DFT results

compound & symmetry & case & theory & remark & result \\
\hline
amorphous InGaZnO4 & - & O atom (neighbours Zn at 1.97 Å (which has 4 O), Ga at 2.01 Å (6 O), In at 2.11 Å (5 O), In at 2.54 Å (5 O)), defect-free, quenched sample 5, 1 eV broadening, energy scale calibrated to ZnO's measured peak & r²SCAN with a full core hole & not checked against measurements; a learned potential made the glass & absolute height of the 1st of 5 peaks in the oxygen K-edge absorption spectrum 0.82 Mb; O K-edge absorption cross section at the 2nd of 5 peaks 1.00 Mb; O K-edge absorption cross section at the 3rd of 5 peaks 0.75 Mb; maximum cross-section of the 4th of 5 peaks in the O K-edge absorption spectrum 0.41 Mb; maximum cross-section of the 5th of 5 peaks in the O K-edge absorption spectrum 0.33 Mb \\
disordered RuO₂ on Ru(0001) with an OH density of 3.8 nm⁻² (ruthenium native-oxide model) & - & reaction MoCl5 → MoCl4* + Cl* at a full inhibitor layer of acetic acid (bound by AcOH + OH* → C2H3O2* + H2O; 3.8 per nm²), less one molecule per cell,, 10 Pa gas pressure, 1.57 nm² cell & transition-state theory on optB88-vdW//r²SCAN+rVV10 & not checked against measurements; its electronic state is in doubt; one patch of a glass that a learned potential made; the product can fall back, so it assumes a further step that takes 1 s; the reference layer relaxed to a lower form; with estimated vibrations & log10(net TOF / s⁻¹) at 250 °C, without competing reactions 0.3; log10(net TOF / s⁻¹) at 400 °C, without competing reactions -1.2; log10(net TOF / s⁻¹) at 550 °C, without competing reactions -3.6 \\
reaction Ni(iPr-amd)2* → Ni(CH3CH(CH3)NC(CH3)NC(CH3)CH3)(iPr-amd)* + H* on Al/Ni-terminated NiAl(110) precovered with 12.2 Al per nm² & - & 1.64 nm² cell, iPr-amd: N,N'-diisopropylacetamidinate & optB88-vdW//rev-vdW-DF2 & the same calculation in rev-vdW-DF2 missed its lab check on clean surfaces' barriers; the surface itself rearranges; the clean surface was searched harder than the layer & change in transition-state energy from the clean surface, with both energies relative to the gas -1.56 eV \\
rocksalt-structured Zn₀.₆₇Mg₀.₃₃O with substitutional Sn (2.08% of cation sites) and charge-compensating cation vacancies (2.08% of cation sites) & - & zero stress, one Zn₃₀Mg₁₆SnO₄₈ special quasirandom structure (SQS) & r²SCAN+rVV10 & - & O effective coordination number 5.8; average bond length of O 2.115 Å \\
amorphous HfO₂ with 6.7 OH/nm² & - & reaction [C6H5N]H* + HfCp(NMe2)3 → [C6H5N]Hf(C5H5)(NMe2)2* + HNMe2 (HfCp(NMe2)3 = (cyclopentadienyl)tris(dimethylamido)hafnium) at a full inhibitor layer of aniline (bound by aniline + OH* → C6H6N* + H2O; 4.2 per nm²), less one molecule per cell,, 10 Pa gas pressure, 1.19 nm² cell & transition-state theory on optB88-vdW//r²SCAN+rVV10 & not checked against measurements; an unconfirmed saddle; one patch of a glass that a learned potential made; the separated products may be too high; with estimated vibrations & log10(net TOF / s⁻¹) at 150 °C, without competing reactions -15.1; log10(net TOF / s⁻¹) at 250 °C, without competing reactions -13.6; log10(net TOF / s⁻¹) at 350 °C, without competing reactions -12.6 \\
SiMe3Cl adsorbed on θ-TaN(0001), with a full layer of NH in the places of the next N & - & coverage 1.12 per nm², intact & r²SCAN+rVV10 & an idealized termination & distortion energy of the surface on adsorption 0.02 eV; E_def(adsorbate) 0.00 eV; interaction energy (E_int) of the distorted fragments, adsorbate and surface -0.50 eV; nonlocal dispersion component of E_ads -0.36 eV \\
Zn_Hf near the a-HfO₂/a-In₃GaZn₂O₈ interface & - & 5.8 Å deep in the a-HfO₂ layer measured from interface 2, bonded to 6 O & TASK & one site in one model; the same calculation in HSE06 missed its lab check & U_eff = E(q+1) + E(q−1) − 2E(q) at q = -1 -0.02 eV \\
one Nb atom on a free-standing 1H-TaS₂ sheet with an O impurity on one S site of the upper surface & - & at the transition state for crossing the sheet & rev-vdW-DF2 & - & atom height above the monolayer mid-plane -0.35 Å; q_Bader(Nb) 1.43 e; local magnetic moment on the Nb atom from Hirshfeld partitioning 0.00 μ_B; total magnetic moment 0 μ_B; minimum Nb–O separation 2.01 Å; minimum Nb–S separation 2.31 Å \\
α-Al2O3 & R-3c & Mg on Al's site, charge 0, spin 1/2, about C1 symmetry, nucleus: O with 3 Al at 1.84 to 1.91 Å and 1 Mg at 2.10 Å, 2.68 Å from the atom with the most spin & DD-PBE0 on HSE06 geometries & - & ¹⁷O A_iso -3.09 MHz; A_dip(¹⁷O) (A∥ = A_iso + 2A_dip) -4.15 MHz; ¹⁷O quadrupole coupling constant 3.31 MHz; Voronoi spin population of the atom 0.021 electrons \\
2H-WSe₂ & - & defect pair of an O-on-Se substitution and an interstitial H atom, 2H polytype, at the measured lattice, charge +1, atom: Se with 3 W at 2.52 Å and 1 O at 2.86 Å, 2.9 Å from the defect & r²SCAN & - & Se Bader charge q (ground state) -0.53 e; Se Bader charge variation ΔQ with respect to the perfect lattice 0.02 e \\
clean Cu(111) & - & HfI4 adsorbed on a full inhibitor layer of acetylacetone (enol) (bound by Hacac → C5H7O2* + ½ H2; 2.7 per nm²), less one molecule per cell,, simulation cell cross-section 1.48 nm² & optB88-vdW//r²SCAN+rVV10 & not checked against measurements; the inhibitors move aside, over an unknown barrier & molecular adsorption energy, E(surface + molecule) − E(surface) − E(molecule) -3.15 eV \\
single Zn adatom supported on a MoS₂ monolayer sheet & - & - & transition-state theory on r²SCAN+rVV10 & this method missed its lab check on barriers; only a scale, as the barrier is under 3 kT & Γ_hop per path in the easiest direction at 25 °C 3.5e+11 s⁻¹; Γ_hop per path in the easiest direction at 100 °C 4e+11 s⁻¹; Γ_hop per path in the easiest direction at 250 °C 4.8e+11 s⁻¹; Γ_hop per path in the easiest direction at 400 °C 5.2e+11 s⁻¹ \\
clean (100) surface of TiN & - & hexafluoroacetylacetone (enol) adsorbed, simulation cell cross-section 1.16 nm² & optB88-vdW//r²SCAN+rVV10 & not checked against measurements & molecular adsorption energy, E(surface + molecule) − E(surface) − E(molecule) -3.03 eV \\
the gas-phase dissociation OsF2⁻ → OsF⁻ + F & - & - & ωB97M-V//ωB97X-D3(BJ) & not checked against measurements & dissociation energy at 0 K 5.97 eV \\
the aqueous cleavage of the Si-Sn bond of Si(OH)3-SnH3 (a cluster model of SiGeSn) by water & - & 3 further explicit waters, in pure water, associative path & PBE0-D3(BJ)/SMD//B3LYP-D4 & this method missed its lab check; the change with temperature is unreliable & log10 of the Eyring rate constant per bond (s⁻¹) in pure water at 80 °C 2.7; log10 of the Eyring rate constant per bond (s⁻¹) in pure water at 160 °C 3.0 \\
the intermediate in the aqueous cleavage of the Sn-O bond of Sn(OH)3-OSn(OH)3 (a cluster model of SnO2) by acetic acid & - & 3 further explicit waters, etchant at 1 mol/L, a path on which the metal first binds the new group; at this point: with the bond whole and a new group other than water on the metal & B3LYP-D4/C-PCM & - & distance between the central Sn and the leaving O 2.097 Å \\
W(110) with 0.9 O per nm² on its terrace & - & etch step *W + *O → WO(g) (the W is an adatom, and takes O from the terrace), 1.13 nm² cell & r²SCAN+rVV10 & not checked against measurements; its electronic state is in doubt & ΔE to the separated products 7.34 eV; desorption energy of the product molecule 6.54 eV; ΔE_des of the volatile product from its most stable adsorbed configuration located 6.71 eV \\
gas-phase reaction TeH(nPr) → TeH2 + propene & - & - & PBE0-D3(BJ) & not checked against measurements & reaction enthalpy change, ΔH_rxn (298 K) 94.5 kJ/mol; entropy of reaction at 298 K and 1 bar 151 J/(mol K) \\
Lu-doped wurtzite GaN with Lu on 33.3% of cation sites & - & (0001)-oriented film at +3% biaxial strain, single Ga₃₂Lu₁₆N₄₈ special quasirandom structure & r²SCAN & not checked against measurements & longitudinal wave velocity along the c axis at constant electric displacement 5.60 km/s \\
amorphous gallium-zinc oxide (2:1 Ga:Zn) & - & Ga atom (neighbours O at 1.83, 1.84, 1.86 and 1.92 Å; nearest metal Zn at 2.95 Å; 2.43 Å from the defect) at interstitial H (charge +1; as a hydroxyl; nearest metals Ga at 2.4 Å, Zn at 2.5 Å, Ga at 2.7 Å, Ga at 2.8 Å and Zn at 2.8 Å) & r²SCAN & not checked against measurements; a learned potential made the glass; without the cell's charged background, about 0.2 eV higher per unit of positive charge; with the core hole its sign may differ & Ga 1s XPS binding energy shift (initial-state approximation) referenced to the mean of all Ga sites in the defect-free film 0.62 eV; ΔEB(Ga 1s, initial state) with respect to the same site in the defect-free cell 0.72 eV \\
reaction Mo((CH3)3CNH)((CH3)3CN)(NH3)* → Mo((CH3)3CNH2)((CH3)3CN)(NH2)* on Mo/N-terminated β-Mo2N(001) & - & - & r²SCAN+rVV10//rev-vdW-DF2 & the same calculation in rev-vdW-DF2 missed its lab check; the program warned about an electronic state; further bonds break past the saddle & Ea from the adsorbed reactant 1.21 eV \\
IrSi & Pnma & self-supporting film (orientation (100), thickness 0.55 nm), 6-atomic-layer slab, Si-terminated on both sides, unrelaxed spacing of 1.00 Å to the subsurface Ir layer & PBEsol on rescaled r²SCAN geometries & - & electronic density of states at the Fermi energy, N(EF) 0.575 states/(eV atom) \\
Si(100)-(2×1), with one H on each dimer atom & - & reaction Si-H* + HfCpCl3 → Si-HfCl3* + CpH (HfCpCl3 = trichloro(cyclopentadienyl)hafnium), 1.18 nm² cell, gas at 10 Pa & transition-state theory on optB88-vdW//r²SCAN+rVV10 & r2SCAN+rVV10 missed its lab check on sticking probabilities; the saddle may be that of another motion; with estimated vibrations & log10(net TOF / s⁻¹) at 150 °C, without competing reactions -18.6; log10(net TOF / s⁻¹) at 250 °C, without competing reactions -15.4; log10(net TOF / s⁻¹) at 350 °C, without competing reactions -13.2; log10(net TOF / s⁻¹) at 450 °C, without competing reactions -11.6 \\
WSi₂ & - & ledge along [11̄0] on the (110)-oriented surface, C11b structure, unreconstructed, one layer high, from the vicinal (1 1 -1) surface with terraces 7.8 Å wide, lowest-energy edge termination in PBEsol at midway chemical potentials, whose least coordinated atom is Si with 5 neighbours, with 1 more Si atom per period than the crystal and its terraces would have & PBEsol & - & reduction in step energy per period due to relaxation 64 meV; total coordination deficit per step period relative to the terraces (r_cut = 3.13 Å) 4; unit cell length along the step edge 4.53 Å; h_step 2.27 Å \\